First-principles data

1. KNCO (space group R3m), (11-20) surface, 6.2 Å film: r²SCAN calculated smallest direct gap 4.807 eV